With r2SCAN+rVV10, we obtain for the (10-1) surface of K5InSe4 (space group P21/m) a surface energy of 0.32 J m-2. With r2SCAN+rVV10, we obtain for a (110) slab of BeHgSe₂ (space group I4̄2d, #122) a surface energy of 0.47 J m-2.